Computed values

## Ni$_9$Si$_2$As [Cmmm, no. 65]
r²SCAN results
magnetic moment: 0.0 μB/atom

## In3Ga4Al5As12 [I-4]
r²SCAN results
bulk modulus: 70 GPa

## AlAgSiO$_4$ [R3c, no. 161]
HSE06 results
magnetic moment: 0.0 μB/atom

## HfTi2Hg2C2 [R-3m]
r²SCAN results
magnetic moment: 0.0 μB/atom

## Cu$_3$Nd$_3$Sb$_4$ [I$\bar{4}$3d, no. 220]
r²SCAN results
formation energy: -0.9 eV/atom

## Cs$_5$Rb$_{10}$Cu$_{15}$SbO$_{40}$As$_9$ [Cm, no. 8], (150) surface plane
r²SCAN results
remark: may be polar
surface energy: 0.5 J/m2

## Ga$_2$NiCo [Fm$\bar{3}$m, no. 225]
r²SCAN results
theoretical band gap: 0.0 eV

## Nb$_2$Ta$_3$Te [P2$_1$/c, no. 14]
r²SCAN results
theoretical band gap: 0.0 eV

## KCo4P3 [P4/mmm]
r²SCAN results
magnetic moment: 0.0 μB/atom

## CuBe2AlO4 [P-3m1]
r2SCAN+U results
shear modulus: 114 GPa
Young's modulus: 289 GPa

## MgCs$_3$I$_5$ [I4/mcm, no. 140]
r2SCAN+rVV10 results
density: 4.19 g/cm³
energy above competing phases: 1 meV/atom
cohesive energy: 2.89 eV/atom

## Al$_2$Ca$_3$Ge$_3$O$_{12}$ garnet
r²SCAN results
density: 4.36 g/cm³
energy above competing phases: -53 meV/atom
cohesive energy: 5.74 eV/atom
lab value: density 4.37 g/cm³ (garnet, powder, buoyancy in n-octane)

## Pt$_8$K$_2$Rb [P6$_3$/mmc, no. 194], (10$\bar{1}$0) surface plane
r²SCAN results
work function: 3.2 eV

## RhEuAsF [P4/nmm, no. 129]
r²SCAN results
shear modulus: 44 GPa
Young's modulus: 112 GPa

## Al$_2$AuAgO$_4$ [P$\bar{6}$m2, no. 187], substitutional nitrogen impurity at the oxygen site (NO)
the study of a defect (r2SCAN, against HSE06's band edges) results
defect's formation energy in mid-gap, under the growth that favours it: 4.62 eV

## VCd$_{28}$Li$_3$Se$_{32}$ [R3, no. 146]
r2SCAN+rVV10 results
shear modulus: 13 GPa
Young's modulus: 36 GPa